First-principles data

When 4H-SiC(000-1), with one H on each top C atom, after replacing 1.0 H per nm² by Cl (0.98 nm² cell) is calculated with r²SCAN+rVV10 (remark: from a provisional projection; on the hexagonally stacked one of this polytype's two terraces), the Cl-C ICOHP (avg.), added Cl attached to 1 C is -6.92 eV and the ICOBI-derived mean bond order of Cl–C bonds formed by added Cl having 1 C in the first coordination shell is 0.91.
When aqueous [Ce(C3H2O4)3(H2O)2]³⁻ (distorted square antiprismatic, doublet, ligand bound by 6 carboxyl O; ligand, in any protonation state: malonate) is calculated with B3LYP-D4/C-PCM with no outer waters, the shortest Ce–O(carboxyl) bond length is 2.440 Å, the longest bonded Ce–O(carboxy) distance is 2.631 Å, the shortest cerium–water bond length is 2.641 Å and the greatest cerium–oxygen bond length to an aqua ligand is 2.661 Å.
We ran PBEsol on HSE06 geometries on the (Mg_Hf–Nb_Hf) defect complex in monoclinic hafnium oxide (charge -2, spin 1/2, about C1 symmetry, nucleus: Mg with 6 O at 2.05 to 2.28 Å, part of the defect, 3.78 Å from the atom with the most spin) and found that its e²qQ/h for ²⁵Mg is -2.50 MHz and its net spin within the atom's Voronoi cell is 0.002 electrons.
We ran r²SCAN+rVV10 on a Cl atom (bonded to W) of intact adsorbed WCl5 on adsorbate-free Cu(111) (1.14 nm⁻² coverage) (remark: may be in another magnetic state) and found that its Cl–W bond length is 2.30 Å and its Δz above the uppermost heavy atom of the adsorbate-free surface is 4.5 Å.